With RPA@r2SCAN, we obtain for orthorhombic IrTi₅ (space group Cmmm) an E_f of -0.34 eV/atom.
With HSE06, we obtain for monoclinic Sn₃Ba₂O₈ (space group C2/m) (+1.5% isotropic strain within the (001) plane) an a of 12.79 Å, a unit cell dimension b of 6.579 Å, a c lattice constant of 5.412 Å, a mass density of 5.923 g/cm^3, an average distance from each atom to its closest neighbor of 2.134 Å and a minimum first-shell distance around Sn of 2.039 Å.
With r2SCAN, we obtain for tetragonal Zn₅S₄Te (space group I4̄m2) a direction-averaged hole mass mh (harmonic mean) of 0.476 mₑ.
With MS-B86bl, we obtain for rhombohedral AlIn₄PSb₄ (space group R3m) a DOS near EF (about ±0.2 eV) of 0.036 states/eV per atom.
Calculations on rhombohedral GaIn₄As₃Bi₂ (space group R3m) with vdW-DF2 yield a lowest ω_opt(Γ) (< 0 if imaginary) of 20.03 cm⁻¹.
With r2SCAN, we obtain for trigonal TiN₂O₆F₂ (space group P3̄) (remark: doubtful) a direction-averaged hole mass mh (harmonic mean) of 2.157 mₑ.
Calculations on tetragonal CdRhHf₄ (space group P4/mmm) with PBEsol (remark: without LO-TO splitting) yield a highest optical phonon frequency at Γ of 173 cm⁻¹.
Calculations on rhombohedral SnPd₂Au₂Sb (space group R3m) with r2SCAN+SOC yield an E_f of -0.14 eV/atom.
With PBEsol, we obtain for RbAlC2O6 (space group R-3) a lowest ω_opt(Γ) (< 0 if imaginary) of 88.63 cm⁻¹, an average high-frequency dielectric constant of 2.610, a mean κ_lat (T = 300 K) of 3.892 W/mK, a κL (⊥ c, 300 K) of 5.019 W/mK, a c-axis lattice thermal conductivity at 300 K of 1.637 W/mK and a lattice thermal conductivity (κxx + κyy + κzz)/3 at 300 K with one isotope per element of 3.914 W/mK.
Calculations on orthorhombic Al₃As₂Sb (space group Imm2) (+4.5% isotropic strain within the (010) plane) with r2SCAN (remark: without LO-TO splitting) yield a highest optical phonon frequency at Γ of 334 cm⁻¹.
Calculations on NbPd2Al (space group P4/mmm) (at 4 GPa) with LDA yield a DOS near EF (about ±0.2 eV) of 0.582 states/eV per atom and a mean Fermi speed of 4.765 10⁵ m/s.
With PBEsol, we obtain for trigonal Ti₃NbSb₂P₂ (space group P3m1) a DOS near EF (about ±0.2 eV) of 0.414 states/eV per atom.